Calculations on a (101) slab of Bi2 Ir1 Sc4 [I4/mcm] (12.3 Å slab) with SOGGA (remark: doubtful: it includes the strain energy of another functional's geometry) yield a specific surface energy of 1.31 J/m^2.
With PBEsol+DMFT, we obtain for a (110) slab of Nb1 O4 V1 [C2/m] (7.3 Å slab) a largest long-lived d-shell local moment in the paramagnetic state of 1.941 μB and a largest instantaneous d-shell moment m_inst of 2.143 μB.
Calculations on the neutral silver vacancy (site 2 of 2) in Ag2 Pd1 [Pnma] (36-site supercell, μ_Pd at the Pd-rich limit) with SOGGA (remark: doubtful: it includes the strain energy of another functional's geometry) yield a defect formation enthalpy ΔHf of 1.47 eV.
With vdW-DF-cx, we obtain for a (010) slab of Hf2 Mo1 Si2 Ta1 [Pmc2₁] (16.5 Å slab) a vacuum work function of 3.81 eV.
Calculations on Au substituting for Ir (site 3 of 3) in Ca2Ir5B4 [Fmmm] (1 in 15) with optB88-vdW yield a density of states within about 0.4 eV of the Fermi energy of 0.190 states/eV per atom.
Calculations on neutral carbon at an interstitial site in Cr8 Ru1 [I4/mmm] (27-site supercell, μ_Ru at the Ru-rich limit) with LAK (remark: doubtful: it includes the strain energy of another functional's geometry) yield a defect formation enthalpy ΔHf of 2.25 eV.
Calculations on HgZn5SeTe5 [Cm] with GW (G₀W₀@r2SCAN) yield a computed largest spacing between adjacent energy levels near the Fermi level of 1.460 eV and a computed ε(lowest unoccupied) − ε(highest occupied) of 1.460 eV.
Calculations on C3 Hf2 N1 Ta2 [Pmmm] with HSE06 yield a density of states within about 0.4 eV of the Fermi energy of 0.185 states/eV per atom.
With r2SCAN+rVV10, we obtain for Hf2 Mn1 N12 Nb2 Ti7 [Imma] (two solute atoms far from each other) a density of states within about 0.4 eV of the Fermi energy of 0.381 states/eV per atom, a spin polarisation near the Fermi level of -1.63 %, a M_tot per cell of 8.404 μB and a largest atomic spin magnetic moment of 3.935 μB.
With optB88-vdW, we obtain for Cd substituting for Mg (site 1 of 4) in Mg9In2Al [P4/mmm] (1 in 36) a density of states within about 0.4 eV of the Fermi energy of 0.389 states/eV per atom.
With PBEsol, we obtain for As1 Ba1 Ga1 Rh2 [I4mm] a formation enthalpy of -0.78 eV per atom.
With PBEsol, we obtain for a thin film exposing the (110) face of Al5 Cu2 Ni2 Ru1 (ca. 8 Å thick, in the ordered crystal's own setting, outermost Al sites occupied by In) a density of states within about 0.2 eV of the Fermi energy of 0.494 states/eV per atom.